We ran DFT-LDA on Cu1 Li1 Pt2 (Fm-3m) and found that its mean atomic volume is 12.6 Å3/atom.
We ran PET-MAD-S 1.6 (machine-learned potential) on Al3 Ga2 P2 Sb3 (R3m) and found that its mean atomic volume is 25.5 Å3/atom.
When C2 Ga1 In1 Mn6 (Fm-3m) (+2% strain applied along the [001] axis) is calculated with HISS, the DOS near EF (about ±0.2 eV) is 0.123 states/eV per atom, the spin polarization near the Fermi level is 75.26 %, the maximum local spin moment is 4.048 μ_B, the strain energy is 3.459 meV/atom and the uniaxial stress (tension positive) is 3.552 GPa.
When Cd2 Mg1 O5 Zn2 (R3m) (biaxially strained by +1% in the (10-10) plane) is calculated with HISS, the computed energy gap is 2.58 eV.